formula & space group & theory & result \\
\hline
Li5CrI8 & Cmmm & r²SCAN+U+rVV10 & magnitude of ms(Cr) with SOC 3.23 Bohr magnetons; total spin mag. moment incl. SO coupling 3.02 μB per formula unit \\
Ni₂Rh₂Ir₅ & #12 & r2SCAN & magnitude of ms(Ni) with SOC 0.56 Bohr magnetons; magnitude of ms(Rh) with SOC 0.19 Bohr magnetons \\
TlCuMnTe₂ & #119 & r²SCAN+rVV10 & magnitude of ms(Mn) with SOC 4.11 Bohr magnetons \\
W₃Fe₃N & #227 & r2SCAN & magnitude of ms(Fe) with SOC 2.64 Bohr magnetons; total spin mag. moment incl. SO coupling 7.99 μB per formula unit \\
Pu₃GeC & #194 & r2SCAN & magnitude of ms(Pu) with SOC 4.26 Bohr magnetons; magnitude of ms(Ge) with SOC 0.30 Bohr magnetons; magnitude of ms(C) with SOC 0.32 Bohr magnetons; total spin mag. moment incl. SO coupling 15.53 μB per formula unit \\
NiPd₂Au & #166 & r2SCAN & magnitude of ms(Ni) with SOC 1.16 Bohr magnetons; magnitude of ms(Pd) with SOC 0.21 Bohr magnetons; total spin mag. moment incl. SO coupling 1.49 μB per formula unit \\
U₃Fe₂Ge₇ & #65 & r2SCAN & magnitude of ms(Fe) with SOC 1.58 Bohr magnetons; total spin mag. moment incl. SO coupling 4.03 μB per formula unit \\
Tl₂Cu₃RuF₁₂ & #12 & r²SCAN+U & magnitude of ms(Cu) with SOC 0.80 Bohr magnetons; magnitude of ms(Ru) with SOC 1.18 Bohr magnetons; total spin mag. moment incl. SO coupling 2.99 μB per formula unit \\